TbNiGa₂ (Cmcm) / DFT (r2SCAN) / pressure coefficient dω/dp of the highest optical phonon 2.9 cm-1/GPa / Grüneisen parameter γi of the highest-wavenumber mode 1.21 / minimum mode Grüneisen parameter for frequencies at or above 50 cm-1 0.4 / bulk modulus 97 GPa
NH₄Gd(C₂O₄)₂·H₂O (P2/c) / r2SCAN+rVV10 / pressure coefficient dω/dp of the highest optical phonon -36.1 cm-1/GPa / Grüneisen parameter γi of the highest-wavenumber mode -0.30 / bulk modulus 29 GPa
stannite copper cadmium germanium selenide (I4̄2m) / DFT (r2SCAN) / pressure coefficient dω/dp of the highest optical phonon 5.9 cm-1/GPa / Grüneisen parameter γi of the highest-wavenumber mode 1.43 / minimum mode Grüneisen parameter for frequencies at or above 50 cm-1 0.1 / bulk modulus 64 GPa
YAu (Cmcm) / DFT (r2SCAN) / pressure coefficient dω/dp of the highest optical phonon 3.9 cm-1/GPa / Grüneisen parameter γi of the highest-wavenumber mode 2.20 / minimum mode Grüneisen parameter for frequencies at or above 50 cm-1 1.3 / bulk modulus 88 GPa